Al3PAs2 (P63mc) / DFT (PBEsol) / bulk modulus B_0 77 GPa
Ga2Zr6P (P-62m) / DFT (PBEsol) / bulk modulus B_0 127 GPa
Ag4CaBaSi4 (Cmmm) / DFT (PBEsol) / bulk modulus B_0 83 GPa
SnCoSi (F-43m) / N12 / bulk modulus B_0 143 GPa
SnMgAgNaS4 (I-4) / MACE-MPA-0 (machine-learned potential) / bulk modulus B_0 40 GPa
CuScY2 (P4mm) / PET-OMat-S (machine-learned potential) / bulk modulus B_0 48 GPa
PbHgCuAgTe4 (I-4) / PET-OMat-S (machine-learned potential) / bulk modulus B_0 38 GPa
YLuO2H2 (P-4m2) / MACE-MPA-0 (machine-learned potential) / bulk modulus B_0 138 GPa
AlPd6Ta (P4/mmm) / DFT (PBEsol) / bulk modulus B_0 212 GPa
Ga3Ca3Ge2SbO14 (P321) / DFT (PBEsol) / bulk modulus B_0 107 GPa
Al6GaP3As4 (C2/m) / PET-OMat-S (machine-learned potential) / bulk modulus B_0 84 GPa
AlSc2O (P63/mmc) / DFT (PBEsol) / bulk modulus B_0 114 GPa
FeRhF6 (R-3) / PET-OMat-S (machine-learned potential) / bulk modulus B_0 35 GPa
Hf3STe5 (P3m1) / rVV10 / bulk modulus B_0 30 GPa
BaAgSi2P3 (P21/m) / DFT (PBEsol) / bulk modulus B_0 41 GPa
ZnPtRuY2 (Imm2) / HSE06 hybrid DFT / bulk modulus B_0 114 GPa
PdPtNi2GeSi (P4mm) / SG4 / bulk modulus B_0 212 GPa
InAg5 (P-62m) / DFT (PBEsol) / bulk modulus B_0 110 GPa
La2TeS (P63/mmc) / PET-MAD-S 1.6 (machine-learned potential) / bulk modulus B_0 66 GPa
Zn2LuSbSO5 (P1) / DFT (PBEsol) / bulk modulus B_0 143 GPa
AgYSe2 (P-421m) / PET-MAD-S 1.6 (machine-learned potential) / bulk modulus B_0 55 GPa
Ga2CuTa (P4/mmm) / DFT (PBEsol) / bulk modulus B_0 161 GPa
Ag4Zn2Al (I4/mmm) / DFT (PBEsol) / bulk modulus B_0 101 GPa
Pt2Rb3CsH4 (Amm2) / HISS / bulk modulus B_0 16 GPa
Ca2CdSO6 (R-3) / DFT (PBEsol) / bulk modulus B_0 140 GPa
BiAgCaSr (F-43m) / PET-OMAD-S (machine-learned potential) / bulk modulus B_0 36 GPa
Al2PtNi2Ca (Cmmm) / GAM / bulk modulus B_0 111 GPa
RhLaH6 (R-3m) / PET-OMAD-S (machine-learned potential) (remark: doubtful: it relaxed to a cell whose proportions differ from the given one's by over 8%) / bulk modulus B_0 135 GPa
Ga4In2PSb5 (P3m1) / MACE-MPA-0 (machine-learned potential) / bulk modulus B_0 47 GPa
Ba4PC (P2/m) / DFT (PBEsol) / bulk modulus B_0 11 GPa
AlGa3P3Sb (Amm2) / GFN1-xTB (tight binding) / bulk modulus B_0 68 GPa
AgAu2 (Immm) / r2SCAN meta-GGA / bulk modulus B_0 137 GPa